Calculated properties

WRh3 (space group P63/mmc) by BEEF-vdW => softest optical mode frequency at q = 0 (negative if unstable) 100.6 cm⁻¹
trigonal Se (space group P3121), +1.5% uniaxial strain along [1-100], other dimensions held by MACE-MPA-0+D3(BJ) (machine-learned potential) => softest optical mode frequency at q = 0 (negative if unstable) 81.56 cm⁻¹
In2Ga3SbAs4 (space group R3m) by SG4 => softest optical mode frequency at q = 0 (negative if unstable) 25.23 cm⁻¹
orthorhombic InS by r2SCAN+D3(BJ) => softest optical mode frequency at q = 0 (negative if unstable) 42.52 cm⁻¹, direction-averaged lattice contribution to the thermal conductivity at 300 K 5.963 W/m-K, directionally averaged lattice thermal conductivity at 300 K without isotope scattering 5.977 W/m-K
ZnSc2In (space group Cmcm) by DFT-HSE06 => softest optical mode frequency at q = 0 (negative if unstable) 55.11 cm⁻¹
VF5 (space group P4/n), at 3 GPa by vdW-DF2 => softest optical mode frequency at q = 0 (negative if unstable) 91.79 cm⁻¹
VNi5 (space group Cmmm) by DFT-HSE06 => softest optical mode frequency at q = 0 (negative if unstable) 169.6 cm⁻¹
ScInAuAl (space group Pmmm) by DFT-HSE06 => softest optical mode frequency at q = 0 (negative if unstable) 51.62 cm⁻¹
WH (space group P63/mmc) by HISS+SOC => softest optical mode frequency at q = 0 (negative if unstable) 154.0 cm⁻¹
Al3PSb2 (space group P3m1), -0.8% uniaxial strain along [0001] by DFT-r2SCAN => softest optical mode frequency at q = 0 (negative if unstable) 38.75 cm⁻¹, direction-averaged lattice contribution to the thermal conductivity at 300 K 24.69 W/m-K, phonon thermal conductivity perpendicular to the c-axis at 300 K 28.27 W/m-K, directionally averaged lattice thermal conductivity at 300 K without isotope scattering 25.15 W/m-K
Cu3Au-type TiIr3, +2% biaxial strain parallel to (001) by DFT-PBEsol => softest optical mode frequency at q = 0 (negative if unstable) 123.7 cm⁻¹
ScCoIr2B2 (space group Cccm), -1% biaxial strain parallel to (010) by PET-OMat-S (machine-learned potential) => softest optical mode frequency at q = 0 (negative if unstable) 38.77 cm⁻¹
Nb2Ru3Sn2 (space group R3m) by MACE-MPA-0 (machine-learned potential) => softest optical mode frequency at q = 0 (negative if unstable) 110.8 cm⁻¹
Ga2STe2 (space group Imm2) by DFT-PBEsol => softest optical mode frequency at q = 0 (negative if unstable) 60.37 cm⁻¹, direction-averaged lattice contribution to the thermal conductivity at 300 K 4.451 W/m-K, directionally averaged lattice thermal conductivity at 300 K without isotope scattering 4.534 W/m-K
HgGeSb2 (space group R-3m), on the lattice of InGeSb2 by DFT-PBEsol => softest optical mode frequency at q = 0 (negative if unstable) 73.02 cm⁻¹
Mg2HgZnS4 (space group R3m) by DFT-r2SCAN => softest optical mode frequency at q = 0 (negative if unstable) 27.65 cm⁻¹, mean high-frequency relative permittivity 5.072, zero-frequency electronic refractive index (directional average) 2.252
Zr2VB4 (space group Immm), +2.4% biaxial strain parallel to (001) by DFT-r2SCAN => softest optical mode frequency at q = 0 (negative if unstable) 174.3 cm⁻¹
AlCo2Ga (space group Fm-3m) by SOGGA => softest optical mode frequency at q = 0 (negative if unstable) 235.1 cm⁻¹
NbAl (space group Cmcm) by DFT-r2SCAN => softest optical mode frequency at q = 0 (negative if unstable) 125.7 cm⁻¹
wurtzite InSb (space group P63mc), +3.6% shear strain between [1-100] and [0001] by DFT-r2SCAN => softest optical mode frequency at q = 0 (negative if unstable) 31.26 cm⁻¹
NbW (space group Fd-3m) by PET-OMat-S (machine-learned potential) => softest optical mode frequency at q = 0 (negative if unstable) 161.2 cm⁻¹
Ta2GaC MAX phase (space group P63/mmc), -2.4% biaxial strain parallel to (0001) by SevenNet-l3i5 (machine-learned potential) => softest optical mode frequency at q = 0 (negative if unstable) 44.86 cm⁻¹
Cd3ZnSTe3 (space group R3m), +1.5% biaxial strain parallel to (11-20) by PET-OMat-S+D3(BJ) (machine-learned potential) => softest optical mode frequency at q = 0 (negative if unstable) 21.91 cm⁻¹
RbSiH2 (space group C2) by DFT-PBEsol => softest optical mode frequency at q = 0 (negative if unstable) 56.56 cm⁻¹, mean high-frequency relative permittivity 3.561, zero-frequency electronic refractive index (directional average) 1.887